Formula; Space group; Case; Theory; Remark; Result; lab value
SiH2Br dissociation into SiHBr and H on TiSi(210); -; -; non-spin-polarized r2SCAN+rVV10//rev-vdW-DF2 in VASP; "the same calculation in rev-vdW-DF2 missed its lab check; these minima needn't be the lowest"; "forward activation energy from the local minimum immediately preceding the transition state 0.243 eV; ETS − E(local minimum just after the TS) 0.131 eV"; -
β-Si3N4(0001) with NH2 and NH coverages of 6.0 and 6.0 nm⁻²; -; "band of the C-H stretch of CH3 bonded to N (the 3rd highest in wavenumber of 4 such; one mode per cell) at the reacting site after the step N-H* + Hf(NEtMe)4 → N-Hf(NEtMe)3* + HNEtMe, slab model with a cell area of 1.5 nm²"; rev-vdW-DF2; the product may have lower forms; mean length of the bonds involved in the stretch 1.108 Å; -
adsorbed TiH(NH2)Cl on N/Ti-terminated TiN(100); -; -; rev-vdW-DF2; -; "length of the Ti–H bond in the adsorbed state 1.80 Å; length of the Ti–N bond in the adsorbed state 2.02 Å; largest N-H bond length inside the adsorbate 1.03 Å"; -
Sn(NMe2)4 adsorbed on Ir(111), with a quarter layer of O in fcc hollows (2×2); -; not dissociated, surface concentration 0.98E14 cm-2; r2SCAN+rVV10; "not checked against measurements; partly dissociated, with a bond stretched by over 18%"; adsorption energy, negative when adsorption is favourable -3.60 eV; -
hydrolysis of the Si–Cl bond of SiCl2(OH)-Cl in water; -; neat H₂O, associative path, 3 added explicit H₂O; LC-ωPBE-D3(BJ)/SMD//B3LYP-D4; this method missed its lab check; "overall free-energy barrier ΔG‡ (25 °C, largest climb from the reactants or any earlier minimum) 40.0 kJ mol⁻¹; common logarithm of the transition-state theory (TST) rate per bond per second in pure water at 25 °C 5.8"; -
reaction Ti(CH3)2Cp2(g) + 7 AlH3(N(CH3)3)(g) → Al3Ti(s) + 2 AlCp(g) + 2 AlH2(CH3)(g) + 7 N(CH3)3(g) + 17/2 H2(g); -; -; ωB97M-V with measured sublimation enthalpies and rev-vdW-DF2's formation energy of the solid; this method missed its lab check; enthalpy of reaction at 298 K 3.61 eV; -
amorphous InGaZnO4 with 6.9 OH/nm²; -; inhibitor layer of butanethiol (bound by BuSH + OH* → C4H9S* + H2O), 1.16 nm² periodic slab model; optB88-vdW//r2SCAN+rVV10; "r2SCAN+rVV10 missed its lab check on layers' densities and losses; one patch of a glass that a learned potential made; the slab has a lower form"; "stepwise reaction energy per added molecule for a coverage increase from 0 to 0.9 molecules/nm² -0.90 eV; stepwise reaction energy per added molecule for a coverage increase from 0.9 to 1.7 molecules/nm² -0.69 eV; stepwise reaction energy per added molecule for a coverage increase from 1.7 to 2.6 molecules/nm² -0.68 eV; stepwise reaction energy per added molecule for a coverage increase from 2.6 to 3.4 molecules/nm² -0.70 eV; stepwise reaction energy per added molecule for a coverage increase from 3.4 to 4.3 molecules/nm² -0.40 eV; stepwise reaction energy per added molecule for a coverage increase from 4.3 to 5.2 molecules/nm² -0.28 eV"; -
*CH3C(O)2CHC(C)O + *O → *CH3C(O)2CC(C)O + *OH on Mo(110); -; -; optB88-vdW//rev-vdW-DF2; not checked against measurements; reaction energy E_rxn, non-interacting separate adsorbates 1.41 eV; -
MoO2I2; No. 15; -; rev-vdW-DF2; "not checked against measurements; has imaginary modes; its phonons are doubtful"; "Gibbs free energy of formation at 200 °C in the harmonic approximation, from solid Mo, O2 gas at 1 bar and I2 gas at 1 bar -1.028 eV/atom; Gibbs free energy of formation at 300 °C in the harmonic approximation, from solid Mo, O2 gas at 1 bar and I2 gas at 1 bar -0.962 eV/atom; Gibbs free energy of formation at 400 °C in the harmonic approximation, from solid Mo, O2 gas at 1 bar and I2 gas at 1 bar -0.896 eV/atom"; -
Si(100)-(2×1), with one Cl on each dimer atom; -; etch step (*Si)2(*SiCl)SiCl + HCl(g) → (*Si)(*SiCl)SiCl2 + *SiH (HCl breaking the Si-Si back bond), 1.18 nm² cell; RPBE//r2SCAN+rVV10; not checked against measurements; "adsorption energy before reaction (negative if bound) 0.07 eV; reaction energy referenced to the separated reactants 0.96 eV"; -
fluorinated monoclinic HfO2(001), with 7.6 bridging F per nm²; -; Mo atom (bonded to 2 O and 2 Cl, and to O of the surface) of intact adsorbed MoO2Cl2, coverage 0.95 per nm²; r2SCAN ΔSCF on r2SCAN+rVV10 geometries; "its lab check passed, but had no case like this; one of several forms of this termination; the surface is metastable, as it has a lower form; partly dissociated, with a bond stretched by over 18%; its calibration, in a metal, may not carry over; less sure, as electrons probably drifted into a level that the hole pulls down; functionals disagree widely; less sure for a transition metal in a compound"; Mo 3d5/2 binding energy (referenced to the vacuum level of the adsorbate-free surface, calibrated to one measured line) 238.68 eV; -
gaseous Rh(NH2)2; -; name: diamidorhodium; ωB97M-V//ωB97X-D3(BJ); "not checked against measurements; a ground state's spin is unsure; spin-contaminated"; adiabatic ionization energy (AIE) 7.78 eV; -
surface dissociation step AlFI2* + * → AlI2* + F* on Al/Ir-terminated IrAl(110); -; -; r2SCAN+rVV10//rev-vdW-DF2; "the same calculation in rev-vdW-DF2 missed its lab check; further bonds break past the saddle"; "activation energy (Ea) relative to the adsorbed reactant state 1.64 eV; apparent activation barrier, referenced to the gas-phase reactant -1.88 eV"; -
zinc-blende AlAs; No. 216; -; PBEsol (partly with r2SCAN force constants) + Boltzmann transport (3- and 4-phonon and isotope scattering); only informally compared with measurements; "κ_lat(200 K) 122 W/(m K); κ_lat(300 K) 70.5 W/(m K); κ_lat(400 K) 48.2 W/(m K); κ_lat(600 K) 28.2 W/(m K)"; thermal conductivity = 0.8 W/(cm K), or 80 W/(m K) (zincblende)
H3PO4-assisted Si(NH2)3-N(SiH3)2 + H2O reaction (aqueous Si–N cleavage, silicon nitride cluster model); -; extra explicit waters: 3, etchant: 1 M, mechanism: associative; ωB97M-V/C-PCM//B3LYP-D4; "this method missed its lab check; the change with temperature is unreliable; probably overstates the barrier, as another protonated group would leave first; ωB97M-V's Si-N barriers are far below those from measured etch rates"; "log10 of the Eyring rate constant per bond (s⁻¹) at 80 °C and 1 M etchant -2.4; log10 of the Eyring rate constant per bond (s⁻¹) at 160 °C and 1 M etchant 0.6"; -
Si0.5Ge0.5(100)-(2×1) slab whose dimer atoms each carry one H; -; "N atom (in F2N; bonded to 2 F, and to Ge of the surface) of reacted NF3 (split into F2N (on Ge) and F (on Si)), adsorption density 0.82 nm⁻²"; r2SCAN ΔSCF on r2SCAN+rVV10 geometries; "not checked against measurements; one random arrangement of the alloy; other products may be lower"; initial-state N 1s chemical shift referenced to N bonded to 3 F atoms in the free NF3 molecule -4.27 eV; -
bare α-quartz SiO2(0001), closed by siloxane bridges; -; recoil ejection of Si from the surface, kick along the outward normal to the Si atom, which has 4 Si-O bonds to the surface and lies 0.63 Å below the highest atom, 1.44 nm² cell at 0 K, one trajectory after a recoil of 26.31 eV; r2SCAN molecular dynamics; -; "potential energy change at 37.79 fs 18.90 eV; potential energy change at 48.19 fs 20.35 eV; potential energy change at 58.22 fs 21.25 eV; potential energy change at 71.94 fs 22.04 eV; potential energy change at 84.36 fs 22.69 eV"; -
clean W(110) surface; -; benzenethiol adsorbed, 1.13 nm² periodic slab model; r2SCAN+rVV10; -; "supercell dipole moment change due to adsorption, positive when the positive end points to the vacuum 0.65 e Å; adsorption-induced change in work function, ΔW -1.05 eV; zero-point energy correction to the adsorption energy -0.10 eV; harmonic adsorption entropy at 250 °C and 1 bar -229 J/(mol K)"; -
an isolated pair of neutral Sb and Hg atoms; -; lowest electronic state found, spin-unrestricted; scalar-relativistic r2SCAN; -; "difference between the numbers of majority- and minority-spin electrons at 0.4 Å 1; difference between the numbers of majority- and minority-spin electrons at 0.45 Å 1; difference between the numbers of majority- and minority-spin electrons at 0.5 Å 1; difference between the numbers of majority- and minority-spin electrons at 0.6 Å 3; difference between the numbers of majority- and minority-spin electrons at 0.7 Å 1; difference between the numbers of majority- and minority-spin electrons at 0.8 Å 1"; -
amorphous ternary oxide containing indium and zinc in a mole ratio of 1 to 1; -; O atom (bonded to 2 In and 2 Zn at 1.93 to 2.26 Å), defect-free quenched configuration #2; LAK on r2SCAN geometries; "such values missed their lab check; a learned potential made the glass"; ¹⁷O quadrupolar coupling constant C_Q 2.37 MHz; -
an isolated pair of neutral F and Mg atoms; -; lowest electronic state found, head-on collision, by centre-of-mass energy; scalar-relativistic ωB97M-V; not checked against measurements; "distance of closest approach at 1000 eV 0.3152 Å; distance of closest approach at 3000 eV 0.1839 Å"; -
gas-phase reaction SiBr4 → SiBr3 + Br; -; -; a collision-limit estimate on ωB97M-V//PBE0-D3(BJ); not checked against measurements; "log10 of the upper-bound first-order rate constant (s⁻¹) in the high-pressure limit at 200 °C -22.2; log10 of the upper-bound first-order rate constant (s⁻¹) in the high-pressure limit at 300 °C -15.2; log10 of the upper-bound first-order rate constant (s⁻¹) in the high-pressure limit at 400 °C -10.3"; -
Cu3Pt; Pm-3m; slip by 1/2[1-10] on (111), between atomic planes 2.13 Å apart; DFT (r2SCAN); not checked against measurements; "unstable SFE with out-of-plane relaxation only 616 mJ/m²; u_max/u_slip on the γ-line, with relaxation only perpendicular to the slip plane 0.5; ideal shear strength (atoms relaxed only normal to the slip plane) 7.54 GPa; GSFE at full slip (normal relaxation only) 80.5 mJ/m²"; -
Si(001) with an overlayer of SiO2 (model 3); -; "Si atom (bonded to 1 H at 1.46 Å and 3 O at 1.63 to 1.65 Å; bonded to the added H; 1.9 Å into the amorphous SiO2 from the interface) at a regular Si-Si bond with added H (charge -1; 0.5 Å into the Si from the interface) in a stack"; PBEsol ΔSCF on HSE06 geometries; "atoms' shifts narrowly missed their lab check; one small model of the interface; the passivant doesn't stay bonded at the defect; the named bond stays whole, and another breaks; the frozen core made Si's shifts 12% too large in test molecules; includes this model's interface dipole"; "ΔEB(Si 2p) referenced to the mean EB inside the Si without the defect 2.40 eV; initial-state term of the Si 2p XPS chemical shift, measured from the mean peak position within the Si layer of the defect-free model 0.80 eV; contribution of final-state effects to ΔEB(Si 2p), measured from the mean EB inside the Si without the defect 1.60 eV"; -